| Crystal | System | Method | Remark | Result |
|---|---|---|---|---|
| Mo(CO)6 adsorbed on bare monoclinic HfO2(-111) | coverage 0.76 per nm², intact | HSE06-D3//r2SCAN+rVV10 | not checked against measurements | ΔE_ads (negative means binding) -1.61 eV |
| acetic acid adsorbed on amorphous SiO2 with 4.1 F per nm² | molecularly adsorbed at 0.69 per nm² | rev-vdW-DF2//r2SCAN+rVV10 | not checked against measurements; one small patch, and a learned potential made the glass; the surface is metastable, as it has a lower form | ΔE_ads (negative means binding) -0.51 eV |
| acetone adsorbed on amorphous Si2N2O with 1.7 NH2, 3.4 OH and 3.4 NH per nm² | molecularly adsorbed at 0.85 per nm² | rev-vdW-DF2//r2SCAN+rVV10 | not checked against measurements; one small patch, and a learned potential made the glass; the surface is metastable, as it has a lower form | ΔE_ads (negative means binding) -0.95 eV |
| InMe3 adsorbed on bare α-Al2O3(0001) | molecularly adsorbed at 0.73 per nm² | HSE06-D3//r2SCAN+rVV10 | not checked against measurements; at best metastable, as a reacted form is lower in r2SCAN+rVV10 | ΔE_ads (negative means binding) -1.26 eV |
| MeOH adsorbed on bare bixbyite Y2O3(111) | molecularly adsorbed at 0.52 per nm² | RPBE-D3//r2SCAN+rVV10 | at best metastable, as a reacted form is lower in r2SCAN+rVV10 | ΔE_ads (negative means binding) -0.90 eV |
| BCl3 adsorbed on a bare amorphous InGaZnO4 slab | molecularly adsorbed at 0.86 per nm² | rev-vdW-DF2//r2SCAN+rVV10 | not checked against measurements; partly dissociated, with a bond stretched by over 18%; one small patch, and a learned potential made the glass; at best metastable, as a reacted form is lower in r2SCAN+rVV10 | ΔE_ads (negative means binding) -1.98 eV |
| Mo(C6H6)2 adsorbed on β-Si3N4(0001) carrying 6.0 F atoms and 6.0 NH groups per square nanometre | molecularly adsorbed at 0.67 per nm² | r2SCAN+rVV10 | not checked against measurements | ΔE_ads (negative means binding) -0.55 eV |
| AlMeCl2 adsorbed on bare Si(100), with buckled dimers (p(2×2)) | coverage 0.85 per nm², intact | RPBE-D3//r2SCAN+rVV10 | the same calculation in r2SCAN+rVV10 missed its lab check; counts from the monomer, though the vapour can be largely dimers; at best metastable, as a reacted form is lower in r2SCAN+rVV10 | ΔE_ads (negative means binding) -1.78 eV |
| EtSH adsorbed on a free monolayer of MoS2 | molecularly adsorbed at 0.72 per nm² | RPA@PBEsol//r2SCAN+rVV10 | not checked against measurements | ΔE_ads (negative means binding) -0.25 eV |
| Ti(OMe)4 adsorbed on bare TiN(100) | molecularly adsorbed at 0.86 per nm² | r2SCAN+rVV10 | this method missed its lab check; counts from the monomer, though the vapour can be largely dimers | ΔE_ads (negative means binding) -4.33 eV |
| BH3 adsorbed on the Rh(111) surface with 1.9 preadsorbed acetylacetonate ligands per nm² | 1.57 nm² cell, acac: acetylacetonate | optB88-vdW//rev-vdW-DF2 | the same calculation in rev-vdW-DF2 missed its lab check on clean surfaces | binding energy to the surface (negative if bound) -2.36 eV |
| Pt(MeCp)Me3 adsorbed on Mo(110), with half a layer of O in threefold hollows (2×1) | molecularly adsorbed at 0.89 per nm² | r2SCAN+rVV10 | not checked against measurements | ΔE_ads (negative means binding) -1.02 eV |
| IrCl3/Ir(111) | - | RPBE//rev-vdW-DF2 | the same calculation in rev-vdW-DF2 missed its lab check | binding energy to the surface (negative if bound) -3.06 eV; formation energy w.r.t. Ir(s) + HCl(g) + H2(g) -0.22 eV |
| Al(acac)(CH3)2 adsorbed on Ru(10-11) | acac: acetylacetonate | r2SCAN+rVV10//rev-vdW-DF2 | the same calculation in rev-vdW-DF2 missed its lab check | binding energy to the surface (negative if bound) -3.60 eV; ΔE_form (ref. Al(s), CH4(g), H2O(g), H2(g)) 1.77 eV |
| CO/fluorinated rutile-SnO2(110) (F_t 4.7 nm⁻², F_br 4.7 nm⁻²) | molecularly adsorbed at 0.78 per nm² | rev-vdW-DF2//r2SCAN+rVV10 | not checked against measurements; depends on the slab's thickness | ΔE_ads (negative means binding) -0.18 eV |
| MoF6 adsorbed on the clean p(2×2) Si0.5Ge0.5(100) surface with buckled dimers | molecularly adsorbed at 0.82 per nm² | HSE06-D3//r2SCAN+rVV10 | the same calculation in r2SCAN+rVV10 missed its lab check; partly dissociated, with a bond stretched by over 18%; the gap nearly closes, so it's sensitive to the cell and method; one random arrangement of the alloy | ΔE_ads (negative means binding) -3.16 eV |
| Cl(ads) on bare Ag(111), atomic adsorption | coverage of 0.87 × 10¹⁴ cm⁻² | vdW-DF2 | the same calculation in r2SCAN+rVV10 missed its lab check | ΔE_ads (negative means binding) -2.82 eV; ΔE_ads relative to ½ Cl2(g) -1.68 eV |
| adsorbed HCOOH on a bare monoclinic ZrO2 (-111) surface | molecularly adsorbed at 0.75 per nm² | RPBE-D3//r2SCAN+rVV10 | at best metastable, as a reacted form is lower in r2SCAN+rVV10 | ΔE_ads (negative means binding) -0.85 eV |
| SiH3N(CH3)2 adsorbed on the (110) facet of tetragonal-phase MoSi2 terminated by molybdenum and silicon | - | r2SCAN+rVV10//rev-vdW-DF2 | the same calculation in rev-vdW-DF2 missed its lab check; some starts fell apart, so it may be short-lived | binding energy to the surface (negative if bound) -1.90 eV; energy of formation from CH4(g), NH3(g), SiH4(g) and H2(g) -0.04 eV |
| AlMe3 adsorbed on AlN(10-10), with one F on each top Al and one H on each top N | molecularly adsorbed at 1.08 per nm² | r2SCAN+rVV10 | not checked against measurements; counts from the monomer, though the vapour can be largely dimers | ΔE_ads (negative means binding) -0.96 eV |
| ZrCl4 at the H-terminated 4H-SiC(0001) surface, one H atom per topmost Si | molecularly adsorbed at 1.02 per nm² | r2SCAN+rVV10 | not checked against measurements | ΔE_ads (negative means binding) -0.32 eV |
| otherwise bare Cu2O(111) slab with adsorbed methanol | molecularly adsorbed at 0.81 per nm² | rev-vdW-DF2//r2SCAN+rVV10 | - | ΔE_ads (negative means binding) -1.07 eV |
| Ti(C6H6)2 adsorbed on Si-terminated C49-TiSi2(021) (axes a < c < b) | - | RPBE//rev-vdW-DF2 | the same calculation in rev-vdW-DF2 missed its lab check | binding energy to the surface (negative if bound) 0.12 eV; formation energy w.r.t. Ti(s) + CH4(g) + H2(g) 14.57 eV |
| CH4 on fluorinated wurtzite ZnO(10-10) with 11.9 F/nm² | molecularly adsorbed at 0.75 per nm² | r2SCAN+rVV10 | not checked against measurements; the surface is metastable, as it has a lower form | ΔE_ads (negative means binding) -0.22 eV |